At the PBEsol level, HgLiRbSe₂ in I4̄m2 (remark: without LO-TO splitting) shows a highest Γ-point phonon frequency of 287 1/cm.
At the PBEsol level, Al₄N₃P in Amm2 (remark: without LO-TO splitting) shows a highest Γ-point phonon frequency of 662 1/cm.
At the PET-OMat-S (machine-learned potential) level, Ba2Fe2O7 in Fd-3m (remark: without LO-TO splitting) shows a highest Γ-point phonon frequency of 393 1/cm.
At the PBEsol level, CmCl₃ in P6₃/m (+2.4% shear strain between [11-20] and [1-100]) (remark: without LO-TO splitting) shows a highest Γ-point phonon frequency of 261 1/cm.